| Compound | Symmetry | Case | Functional | Calculated electronic band gap [eV] | observed |
|---|---|---|---|---|---|
| AlInGa2As4 | P-42m | - | DFT (r2SCAN) | 0.93 | - |
| rhombohedral Co4ZnGa3(11-20) | R-3m | film thickness 8.0 Å | DFT (PBEsol) | 0.00 | - |
| tetragonal Y3Te2Se(110) | I4/mmm | film thickness 11.8 Å | DFT (r2SCAN) | 0.00 | - |
| trigonal Sc3AsS2(10-10) | P-3m1 | film thickness 6.4 Å | v2-sregTM | 0.00 | - |
| triclinic Hg6ZnCdTe8 | P1 | - | BEEF-vdW | 0.00 | - |
| NiCuTe | - | (001)-cut slab, around 12 Å in thickness, indices relative to the ordered structure's axes, outermost Cu exchanged for Mn | hybrid DFT (HSE06) | 0.00 | - |
| orthorhombic NbNiGe(010) | Pnma | film thickness 5.6 Å | SG4 | 0.00 | - |
| SrO | P63/mmc | (10-11) surface, 14.9 Å film | hybrid DFT (HSE06) | 3.02 | bulk SrO (Fm-3m): band gap = 5.8 eV |
| orthorhombic Mg5Sb(100) | Cmmm | film thickness 11.1 Å | hybrid DFT (HSE06) | 0.00 | - |
| monoclinic Ga4NP2As(010) | Cm | film thickness 7.4 Å | r²SCAN+D4 | 1.78 | - |
| tetragonal Co2PtSi2 | P4/mbm | - | DFT (LDA) | 0.00 | - |
| orthorhombic HfTiSe4(110) | Imma | film thickness 5.2 Å | HISS | 1.83 | - |